Crystal  Symmetry  Case  Theory  Result  experimental value
NaZn2GaSe4  No. 121  -  G0W0 with spin-orbit coupling  calculated band gap 2.71 eV  -
Ba2YInSe5  No. 36  -  DFT (r2SCAN)  lattice thermal conductivity along a at 300 K by the Boltzmann equation in r2SCAN 2.60 W/(m K); lattice thermal conductivity along b at 300 K by the Boltzmann equation in r2SCAN 0.84 W/(m K); lattice thermal conductivity along c at 300 K by the Boltzmann equation in r2SCAN 1.13 W/(m K); free path beyond which half of the heat is carried at 300 K by the Boltzmann equation in r2SCAN 20.0 nm; mean lattice thermal conductivity with one isotope of each element at 300 K by the Boltzmann equation in r2SCAN 1.54 W/(m K); share of the heat-carrying phonons' scattering that is by four-phonon collisions at 300 K by the Boltzmann equation in r2SCAN 7.5 %  -
tetragonal TlInTe2  I4/mcm  -  r2SCAN+rVV10  largest acousto-optic figure of merit for longitudinal sound 426.70 10⁻¹⁵ s³/kg; largest Brillouin figure n⁷p²/ρv 4277.1 10⁻⁹ m² s/kg; change of the mean refractive index with pressure 88.46 10⁻³ per GPa; largest stress-optic coefficient 87.75 per TPa  -
ThSi2  P6/mmm  -  the Boltzmann equation for a metal (on r2SCAN's electron-phonon coupling, with PBEsol's spin-orbit correction)  mean free path of electrons at 300 K in r2SCAN, with any correction for spin-orbit coupling 8.8 nm; phonon-limited resistivity at 300 K 16.20 μΩ cm; resistivity at 300 K of a square wire 8 nm wide in r2SCAN, with any correction for spin-orbit coupling 26.1 μΩ cm; Drude lifetime of the electrons at 300 K in r2SCAN, with any correction for spin-orbit coupling 10.4 fs; ratio of the highest to the lowest resistivity by direction in r2SCAN, with any correction for spin-orbit coupling 1.81; phonon-limited resistivity at 300 K along the best direction in r2SCAN, with any correction for spin-orbit coupling 13.79 μΩ cm  -
ilmenite-type sodium metaniobate  No. 148  -  optB86b-vdW  formation energy -2.67 eV per atom  NaNbO3 (Pbcm): formation enthalpy -1315.9 kJ/mol (298 K)
silicon diphosphate (SiP2O7)  No. 176  -  hybrid DFT (HSE06)  calculated least direct gap 8.27 eV  -
chalcopyrite copper aluminium ditelluride (110)  -  -  DFT (r2SCAN)  ionization potential 5.16 eV  -
AgHg2BS4  No. 31  -  DFT (r2SCAN)  bulk modulus 67 GPa  -
GeSi7O16  Immm  -  r2SCAN's bands fitted to HSE06's (with spin-orbit coupling)  band gap of the bands used, in HSE06 with spin-orbit coupling 6.73 eV  -
Pd3SnH  Pm-3m  -  DFT (r2SCAN)  density 10.89 g/cm³; energy above competing phases 31 meV/atom; cohesive energy 3.94 eV/atom; states at Fermi level 0.56 per eV per atom  -
OsSbTe  No. 14  -  phonons at Γ and the response to a field (r2SCAN+rVV10)  static permittivity, as AMSET was given it 24.1; polar phonon's effective energy 26 meV  -
Cd6SbO8  No. 225  -  Meep, on r2SCAN  wire-grid extinction ratio at 365 nm 0.7 dB; wire-grid transmittance at 365 nm 94 %  -
SrPd3O6  No. 65  temperature: 300  hybrid DFT (HSE06)  lattice thermal conductivity along c at 300 K by the Boltzmann equation in HSE06 52.09 W/(m K)  -
YAu2Al  No. 194  -  the Boltzmann equation for a metal (r2SCAN, scaled by Ziman's formula, with PBEsol's spin-orbit correction)  phonon-limited resistivity at 77 K by Ziman's formula in r2SCAN, with any correction for spin-orbit coupling 5.66 μΩ cm  -
thallium tantalum selenide (Tl3TaSe4)  No. 217  -  phonons at Γ and the response to a field (r2SCAN+rVV10)  static permittivity, as AMSET was given it 17.6; polar phonon's effective energy 13 meV  -
ZrTi3Ge2  No. 107  -  DFT (r2SCAN)  density 6.06 g/cm³; energy above competing phases 34 meV/atom; cohesive energy 5.30 eV/atom; states at Fermi level 0.55 per eV per atom  -
dolomite calcium magnesium dicarbonate  No. 148  temperature: 300  hybrid DFT (HSE06)  lattice thermal conductivity in its best direction at 300 K by the Boltzmann equation in HSE06 7.37 W/(m K); mean lattice thermal conductivity with one isotope of each element at 300 K by the Boltzmann equation in HSE06 7.01 W/(m K); share of the heat-carrying phonons' scattering that is by four-phonon collisions at 300 K by the Boltzmann equation in HSE06 14.5 %; free path beyond which half of the heat is carried at 300 K by the Boltzmann equation in HSE06 16.4 nm; lattice thermal conductivity along a at 300 K by the Boltzmann equation in HSE06 7.37 W/(m K); lattice thermal conductivity along b at 300 K by the Boltzmann equation in HSE06 7.37 W/(m K)  thermal conductivity 4.7 W/(m K) (dolomite, single crystal, in the basal plane, 298 K)
Ti3Sb  Pm-3n  -  DFT (PBEsol)  bulk modulus 130 GPa  -
La4MgSi3O13  No. 173  -  DFT (r2SCAN)  shear modulus 53 GPa; Young's modulus 141 GPa  -
Hf5C4N  No. 71  -  DFT (r2SCAN)  volume 12.3 Å³ per atom  -
Pr2Pt2In  No. 127  -  DFT (PBEsol)  formation energy -0.94 eV per atom  -
Y5Ge6  No. 65  -  DFT (r2SCAN)  net magnetic moment 0.00 μB per atom  -
ZrO2  P21/m  -  hybrid DFT (HSE06)  calculated band gap 5.89 eV  ZrO2 (phase not stated): band gap 5.8 eV (gate oxide)
Hf2Se3  No. 9  -  DFT (PBEsol)  resistivity at 300 K 102.4 μΩ cm  -